crystal	case	method	remark	electronic energy of reaction [eV]	Gibbs reaction energy at 200 °C, all gases at 1 bar each [eV]	Gibbs reaction energy at 300 °C, all gases at 1 bar each [eV]	Gibbs reaction energy at 400 °C, all gases at 1 bar each [eV]
reaction 1/2 [RuF5]2(g) + 5/4 SiH4(g) → Ru(s) + 5/4 SiF4(g) + 5/2 H2(g)	-	rev-vdW-DF2	this method missed its lab check, putting depositions too far uphill	-9.91	-11.03	-11.25	-11.46
reaction 2 MoOF4(g) + 3 H2(g) → Mo(s) + MoO2F2(g) + 6 HF(g)	-	RPBE//rev-vdW-DF2	this method missed its lab check, putting depositions too far uphill	1.81	0.64	0.32	0.01
reaction Rh(acac)(CO)2(g) + 3 (CH3)2NNH2(g) → Rh(s) + 3 CH3NCH2(g) + 3 HCN(g) + 4 CO(g) + 13/2 H2(g)	acac: acetylacetonate	rev-vdW-DF2	this method missed its lab check, putting depositions too far uphill	10.05	-0.53	-2.31	-4.11
reaction Ir(MeCp)(chd)(g) + 15/2 H2(g) → Ir(s) + C6H6(g) + 6 CH4(g)	chd: 1,3-cyclohexadiene	r2SCAN+rVV10//rev-vdW-DF2	this method missed its lab check, putting depositions too far uphill	-7.93	-6.48	-6.39	-6.28